Simulation summary

r2SCAN+U predicts that the (0 1 -1) facet of KNaFeSi₄O₁₀ (space group P-1) (top layer O, then Fe) has a surface relaxation Δz of the outer O atoms (relative to the slab center, outward positive) of -0.03 Å. DFT-HSE06 gives the Cl_O defect in C-type Y₂O₃ a (+1/0) level relative to the valence band maximum of 4.89 eV, a (+1/0) level's depth below the conduction band minimum of 0.77 eV, a (0/−1) level relative to the valence band maximum of 5.16 eV and a (0/−1) level's depth below the conduction band minimum of 0.50 eV. r2SCAN+rVV10 with HSE06 band edges gives the S_Cl defect in C₁₁H₁₆Cl₃N₅Pd (space group P-1) (2i, frac. coords. 0.05 0.89 0.79, atomic μ fixed by the host's decomposition phases) a midgap formation energy of 0.59 eV. r2SCAN with HSE06 band edges gives the Na_Rh defect in NaRhZrO₄ (sodium rhodium zirconium oxide) (space group Imma) (at the chemical potential limit most favorable to the defect) (remark: further charges may be stable) a midgap formation energy of -0.78 eV. r2SCAN+rVV10 with HSE06 band edges predicts that Sn vacancy in BaAu2SnS4 (space group C2221) (in the growth that favours it most) has a formation energy E_f of the defect with charge 0 for a Fermi level at the top of the valence band of 1.82 eV, a formation energy E_f of the defect with charge -2 for a Fermi level at the top of the valence band of 3.36 eV and a formation energy E_f of the defect with charge -4 for a Fermi level at the top of the valence band of 6.12 eV. In the lab, BaF2 (fluorite, Fm-3m) shows a surface energy of 0.28 J/m² (controlled cleavage). DFT-r2SCAN gives the (110) surface of cubic BaF2 (space group Fm-3m) (ending in BaF2 over BaF2) a specific surface energy of 0.5 J/m². DFT-r2SCAN predicts that the (0 1 0) facet of CaPdSi (calcium palladium silicide) (space group P2₁/c) (top layer CaPdSi, then CaPdSi) has a specific surface energy of 1.2 J/m². r2SCAN+U predicts that a random substitutional alloy of Sr₂V₀.₁₂₅Ti₀.₈₇₅O₄ (space group I4/mmm) has an average sphere-integrated spin moment magnitude per V atom of 0.76 μB. DFT-r2SCAN predicts that the (1 0 0) facet of Heusler Fe₂TiAl (top layer 2 Fe, then TiAl) has an E_vac − E_F of 4.1 eV. r2SCAN+rVV10 with HSE06 band edges gives the V_Ag defect in Ag₃TaS₄ (silver tantalum sulfide) (space group P-43m) a number of unpaired electrons in the 0 charge state of 1 and a number of unpaired electrons in the -1 charge state of 0.00. DFT-HSE06 predicts that the Se_As defect in Rb₂Mg₅As₄ (rubidium magnesium arsenide) (space group Cmcm) (frac. coords [0, 0.27, 0.1], Wyckoff symbol 8f) has a (+1/0) level relative to the valence band maximum of 2.09 eV and a (+1/0) level's depth below the conduction band minimum of 0.02 eV. DFT-r2SCAN gives the (0 0 1) facet of Ni₁₉Ge₁₂ (nickel germanide) (space group C2) (top layer 3 Ni, then Ni₂Ge₃, 3 Ni and NiGe₃ and, on the other side, top layer Ni₂Ge₃, then 3 Ni, Ni₂Ge₃, 3 Ni and NiGe₃) an averaged surface energy E_surf of 1.77 J/m² and an average isotropic surface stress (positive = tensile) of 1.2 N/m. DFT-r2SCAN gives the (0 1 0) facet of WO₃ (tungsten oxide) (space group Pbcm) (top layer O, then W, from the bulk band edges) an E_vac − E_VBM of 8.1 eV. r2SCAN+rVV10 gives the (0 1 0) facet of InAsSe₃ (space group Cmc2₁) (top layer Se, then Se and As) a specific surface energy of 0.1 J/m². DFT-r2SCAN gives Zr on La's site next to a vacancy of La in hexagonal La2O3 (space group P-3m1) (remark: the host may rearrange around Zr_La–v_La(+1); the host may rearrange around Zr_La–v_La(0)) a (+1/0) level relative to the valence band maximum of 0.11 eV. DFT-r2SCAN gives a dilute Mn impurity in V₃Se₄ (vanadium selenide) (space group C2/m) (remark: it replaces V) an enthalpy of solution at saturation of 0.09 eV, a volume change of 3.4 Å³ per solute atom and a μ_solute of 4.2 μB.